DFT results

- a-Si–La–O (21.4 at.% Si, 14.3 at.% La and 64.3 at.% O): DFT (r2SCAN) (remark: a learned potential made the glass) static dielectric constant 12.4
- a-Al–Zr–Hf–O–N (19.3 at.% Al, 12.2 at.% Zr, 7.9 at.% Hf, 43.6 at.% O and 17 at.% N): r2SCAN with HSE06's shift (remark: a learned potential made the glass) computed Tauc band gap 3.87 eV, real part of the refractive index at 633 nm 2.134
- a-Zn–Sn–O (23 at.% Zn, 18 at.% Sn and 59 at.% O): DFT (r2SCAN) (remark: a learned potential made the glass) static dielectric constant 14.1
- amorphous Sb25Ge21S38Se16: r2SCAN with HSE06's shift (remark: a learned potential made the glass; this method failed a lab check: Tauc gap, between like materials) computed Tauc band gap 1.17 eV
- a-AsSbTeS (atomic ratio As:Sb:Te:S = 27:32:27:14): r2SCAN with HSE06's shift (remark: a learned potential made the glass) real part of the refractive index at 1550 nm 4.654
- a-Si–O–N (36.5 at.% Si, 44.4 at.% O and 19 at.% N): r2SCAN with HSE06's shift (remark: a learned potential made the glass) computed Tauc band gap 5.15 eV, real part of the refractive index at 633 nm 1.631
- a-Si–Zr–O–N (38.4 at.% Si, 2 at.% Zr, 17.3 at.% O and 42.3 at.% N): r2SCAN with HSE06's shift (remark: a learned potential made the glass) computed Tauc band gap 3.97 eV, real part of the refractive index at 633 nm 1.940
- amorphous Fe66Co23P11: DFT (r2SCAN) (remark: a learned potential made the glass) dens. 7.601 g/cm^3, mean coordination number 12.6, bond length averaged over all bonds 2.569 Å, energy of formation from the elements -0.0401 eV atom⁻¹
- amorphous Ge40Se38Te22: r2SCAN with HSE06's shift (remark: a learned potential made the glass; this method failed a lab check: Tauc gap, between like materials) computed Tauc band gap 0.707 eV
- a-Al–Si–Ba–O–N (31.8 at.% Al, 7.7 at.% Si, 3.4 at.% Ba, 37.6 at.% O and 19.4 at.% N): r2SCAN with HSE06's shift (remark: a learned potential made the glass) computed Tauc band gap 4.75 eV, real part of the refractive index at 633 nm 1.792
- a-Al–Zr–Hf–O (14.3 at.% Al, 13.6 at.% Zr, 7.9 at.% Hf and 64.3 at.% O): r2SCAN+rVV10 (remark: a learned potential made the glass) dens. 5.664 g/cm^3, Young's modulus 148 GPa, mean coordination of the cations 5.75, bond length averaged over all bonds 2.022 Å, energy of formation from the elements -3.51 eV atom⁻¹
- a-GeSbTeSe (atomic ratio Ge:Sb:Te:Se = 13:42:34:11): DFT (r2SCAN) (remark: a learned potential made the glass) static dielectric constant 42.4
- a-Al–Si–La–O (18.6 at.% Al, 14.5 at.% Si, 4.1 at.% La and 62.9 at.% O): DFT (r2SCAN) (remark: a learned potential made the glass) form. energy -3.105 eV atom⁻¹
- a-AgSe (atomic ratio Ag:Se = 9:91): r2SCAN with HSE06's shift (remark: a learned potential made the glass; this method failed a lab check: Tauc gap, between like materials) computed Tauc band gap 1.06 eV
- amorphous In61Zn28Sn11 oxide: r2SCAN with HSE06's shift (remark: a learned potential made the glass) real part of the refractive index at 633 nm 2.141
- a-Sn–In–O (21.1 at.% Sn, 14.7 at.% In and 64.2 at.% O): r2SCAN with HSE06's shift (remark: a learned potential made the glass) computed Tauc band gap 2.15 eV, real part of the refractive index at 633 nm 2.092
- a-SiC₀.₀₉₉ (mass density 2.293 g cm⁻³): r2SCAN+rVV10 (remark: a learned potential made the glass) Young's modulus 123 GPa, bond length averaged over all bonds 2.302 Å, energy of formation from the elements 0.294 eV atom⁻¹, scalar pressure -2.7 GPa
- a-Al–Si–Zr–O (25.1 at.% Al, 10.1 at.% Si, 2.3 at.% Zr and 62.5 at.% O): r2SCAN+rVV10 (remark: a learned potential made the glass) dens. 3.081 g/cm^3, Young's modulus 128 GPa, mean coordination of the cations 4.56, bond length averaged over all bonds 1.794 Å, energy of formation from the elements -3.14 eV atom⁻¹
- a-In–Sn–W–O (25.5 at.% In, 5.4 at.% Sn, 5 at.% W and 64.1 at.% O): r2SCAN+rVV10 (remark: a learned potential made the glass) dens. 6.874 g/cm^3, Young's modulus 97.5 GPa, mean coordination of the cations 5.67, bond length averaged over all bonds 2.103 Å, energy of formation from the elements -1.87 eV atom⁻¹
- a-GeAsTe (atomic ratio Ge:As:Te = 30:27:43): r2SCAN with HSE06's shift (remark: a learned potential made the glass; this method failed a lab check: Tauc gap, between like materials) computed Tauc band gap 0.650 eV
- a-Si–Ta–O (25.8 at.% Si, 6.5 at.% Ta and 67.7 at.% O): DFT (r2SCAN) (remark: a learned potential made the glass) form. energy -2.915 eV atom⁻¹
- a-AsTe: r2SCAN+rVV10 (remark: a learned potential made the glass) dens. 5.349 g/cm^3, Young's modulus 20.0 GPa, mean coordination number 2.55, bond length averaged over all bonds 2.633 Å, energy of formation from the elements 0.122 eV atom⁻¹
- a-GeSbTeS (atomic ratio Ge:Sb:Te:S = 34:9:36:21): r2SCAN+rVV10 (remark: a learned potential made the glass) dens. 4.901 g/cm^3, Young's modulus 23.8 GPa, mean coordination number 2.81, bond length averaged over all bonds 2.592 Å, energy of formation from the elements -0.0471 eV atom⁻¹
- a-SiB₂.₁₂₅ (mass density 2.507 g cm⁻³): r2SCAN+rVV10 (remark: a learned potential made the glass) Young's modulus 229 GPa, mean coordination number 5.33, bond length averaged over all bonds 1.942 Å, energy of formation from the elements 0.277 eV atom⁻¹, scalar pressure -0.60 GPa
- NiTiAlP metallic glass (atomic ratio Ni:Ti:Al:P = 44:27:19:10): DFT (r2SCAN) (remark: a learned potential made the glass) dens. 5.987 g/cm^3, mean coordination number 12.0, bond length averaged over all bonds 2.635 Å, energy of formation from the elements -0.551 eV atom⁻¹
- a-In–Sn–Zn–O (24.4 at.% In, 10.4 at.% Sn, 3.9 at.% Zn and 61.3 at.% O): r2SCAN with HSE06's shift (remark: a learned potential made the glass) real part of the refractive index at 633 nm 2.122
- amorphous Ge25S75: a learned potential dens. 2.263 g/cm^3, atomic number density 32.29 atoms/nm³, mean coordination number 2.505
- a-Al–P–B–Si–O (22.5 at.% Al, 6.3 at.% P, 5.2 at.% B, 3 at.% Si and 63.1 at.% O): r2SCAN with HSE06's shift (remark: a learned potential made the glass) computed Tauc band gap 6.61 eV, real part of the refractive index at 633 nm 1.602
- amorphous Si61La23B11Al5 oxynitride with 41% N: DFT (r2SCAN) (remark: a learned potential made the glass) static dielectric constant 11.3
- a-Hf–La–Ti–O (20 at.% Hf, 7.3 at.% La, 7.3 at.% Ti and 65.5 at.% O): r2SCAN with HSE06's shift (remark: a learned potential made the glass) computed Tauc band gap 4.47 eV, real part of the refractive index at 633 nm 2.131
- amorphous Si62C38 at 2.505 g/cm³: r2SCAN+rVV10 (remark: a learned potential made the glass) Young's modulus 191 GPa, bond length averaged over all bonds 2.040 Å, energy of formation from the elements 0.254 eV atom⁻¹, scalar pressure -8.1 GPa
- a-GeSiSbTe (atomic ratio Ge:Si:Sb:Te = 6:36:6:52): r2SCAN with HSE06's shift (remark: a learned potential made the glass) real part of the refractive index at 1550 nm 3.500